Calculated properties

| crystal | functional | remark | result |
|---|---|---|---|
| amorphous Co71P17Nb12 | r2SCAN | a learned potential made the glass | ρ 8.29 g/cc |
| Zr0.42Ti0.34Hf0.24 metallic glass | r2SCAN | a learned potential made the glass | ρ 7.682 g/cc; average coordination number 11.953; mean bond distance 3.077 angstrom; formation energy E_f 0.143 eV/atom |
| a-In0.78Ga0.17Sn0.05O1.52 | r²SCAN+rVV10 | a learned potential made the glass | ρ 6.675 g/cc; Young modulus 109.382 GPa; average cation coordination number 5.529; mean bond distance 2.123 angstrom; formation energy E_f -1.817 eV/atom |
| a-In0.2Ge0.24Te0.56 | r²SCAN+rVV10 | a learned potential made the glass | ρ 5.72 g/cc |
| amorphous As34In9Se57 | r²SCAN+rVV10 | a learned potential made the glass | ρ 4.68 g/cc |
| a-Zr0.8Te0.2O2 | r²SCAN+rVV10 | a learned potential made the glass | ρ 5.512 g/cc; Young modulus 105.110 GPa; average cation coordination number 6.123; mean bond distance 2.114 angstrom; formation energy E_f -3.136 eV/atom |
| Fe0.55Ta0.1B0.35 metallic glass | r2SCAN | a learned potential made the glass | ρ 8.63 g/cc |
| a-Si0.74Zr0.21B0.05O1.975 | r²SCAN+rVV10 | a learned potential made the glass | ρ 2.817 g/cc; Young modulus 66.037 GPa; average cation coordination number 4.217; mean bond distance 1.720 angstrom; formation energy E_f -3.062 eV/atom |
| a-HfAlLaOxNy (Hf:Al:La = 74:18:8, O:N = 75:25) | r²SCAN+rVV10 | a learned potential made the glass | ρ 8.51 g/cc |
| amorphous Zn79In13Mg8 oxide | r²SCAN+rVV10 | a learned potential made the glass | ρ 5.59 g/cc |
| Co0.53Fe0.21B0.26 metallic glass | r2SCAN | a learned potential made the glass | ρ 7.92 g/cc |
| a-In0.13Ge0.47Te0.4 | r²SCAN+rVV10 | a learned potential made the glass | ρ 5.664 g/cc; Young modulus 39.819 GPa; average coordination number 3.327; mean bond distance 2.694 angstrom; formation energy E_f -0.005 eV/atom |